When In2CdSiO6 (space group R3, no. 146) (biaxial ε∥ = +0.75%, (0001) plane) is calculated with r²SCAN, the static permittivity is 14.

When moganite (silicon(IV) oxide) (biaxial ε∥ = +1%, (010) plane) is calculated with GGA-PBEsol, the static permittivity is 4. Measurements on unstrained SiO2 (phase not stated) find a static permittivity of 3.9.

We ran r²SCAN on NaIF2 (space group P63/mmc) (remark: doubtful) and found that its static permittivity is 7.

When Hf2N2O (space group I4/mmm, no. 139) is calculated with GGA-PBEsol, the static permittivity is 12.

When Na3SeO4F (space group P-43m) is calculated with GGA-PBEsol, the static permittivity is 7.

When RhAsSe (space group P2_13, no. 198) (under 10 GPa pressure) is calculated with r²SCAN, the static permittivity is 21.

When B4NAs2Sb (space group I-42m, no. 121) (under 0.5 GPa pressure) is calculated with r²SCAN, the static permittivity is 11.

When Mg4SiGeO8 (space group F-43m, no. 216) is calculated with GGA-PBEsol, the static permittivity is 8.